formula	symmetry	system	theory	result	observed
hexagonal Sc4C2SbP	P-6m2, #187	-	DFT-PBEsol	electronic density of states near the Fermi level (within about 0.4 eV) 0.263 states/eV per atom	-
hexagonal Al5InBa5	P-6m2, #187	substitutional Cd on the Al site (CdAl) (4-fold site), 1/15 substitution	DFT-PBEsol	electronic density of states near the Fermi level (within about 0.4 eV) 0.679 states/eV per atom	-
CrTa2NbC4	R3m	-	DFT-HSE06	electronic density of states near the Fermi level (within about 0.4 eV) 0.229 states/eV per atom; spin polarization near the Fermi level -8.22 %; maximum local spin moment 2.502 Bohr magnetons	-
Sc3ZnO	Pm-3m	neutral Zn vacancy, 40-atom cell	DFT (LDA)	electronic density of states near the Fermi level (within about 0.4 eV) 0.648 states/eV per atom	-
tetragonal Rh2MnMg	P4/mmm, #123	substitutional Fe on the Mn site (FeMn), 1/8 substitution	DFT-PBEsol	electronic density of states near the Fermi level (within about 0.4 eV) 0.667 states/eV per atom; spin polarization near the Fermi level -5.33 %; total spin moment per cell 0.359 Bohr magnetons; maximum local spin moment 3.389 Bohr magnetons	-
orthorhombic Sn4Cu3MgCa2	C222, #21	substitutional Hf on the Ca site (HfCa), 1/6 substitution	HSE03	electronic density of states near the Fermi level (within about 0.4 eV) 0.267 states/eV per atom	-
tetragonal Ga6CuLa	P4/mmm, #123	-	DFT-PBEsol	electronic density of states near the Fermi level (within about 0.4 eV) 0.261 states/eV per atom	-
trigonal FeCo	P-3m1, #164	-	WC	electronic density of states near the Fermi level (within about 0.4 eV) 0.926 states/eV per atom; spin polarization near the Fermi level -59.74 %; maximum local spin moment 2.634 Bohr magnetons	FeCo (Pm-3m): ordered moment 2.9 μB (for Fe, ordered alloy, neutron diffraction and magnetometer)
triclinic Ga4Zn4AuMg23	P1, #1	-	BEEF-vdW	electronic density of states near the Fermi level (within about 0.4 eV) 0.384 states/eV per atom	-
hexagonal Al3Ga2PtSc3	P-62m, #189	substitutional Zr on the Sc site (ZrSc), 1/9 substitution	r2SCAN+rVV10	electronic density of states near the Fermi level (within about 0.4 eV) 0.281 states/eV per atom	-
monoclinic Zn9Pt2Y3	C2/m, #12	neutral antisite Pt on the Zn sublattice (PtZn) (5-fold site), 28-atom simulation cell	DFT-r2SCAN	electronic density of states near the Fermi level (within about 0.4 eV) 0.447 states/eV per atom	-
D019 YMg3	-	-	OFR2	electronic density of states near the Fermi level (within about 0.4 eV) 0.756 states/eV per atom	-
Mo8MgAl39	C2	-	DFT (LDA)	electronic density of states near the Fermi level (within about 0.4 eV) 0.207 states/eV per atom	-
tetragonal Cu6AgCo	P4/mmm, #123	-	DFT-r2SCAN	electronic density of states near the Fermi level (within about 0.4 eV) 0.350 states/eV per atom; spin polarization near the Fermi level -21.60 %; maximum local spin moment 1.765 Bohr magnetons	-
tetragonal CuY8Se7	I4/mmm, #139	substitutional P on the Se site (PSe) (site 2 of 2), 1/14 substitution	DFT-r2SCAN	electronic density of states near the Fermi level (within about 0.4 eV) 0.418 states/eV per atom	-
hexagonal PbInLa6Ge	P-6, #174	-	mBEEF	electronic density of states near the Fermi level (within about 0.4 eV) 1.146 states/eV per atom	-